First-principles data

Zr2InC MAX phase, neutral C-site vacancy, in the carbon-rich limit by r²SCAN => defect formation energy 3.59 eV
tetragonal BaMoO4, neutral Mo-site vacancy, in the molybdenum-rich limit by r²SCAN => defect formation energy 12.41 eV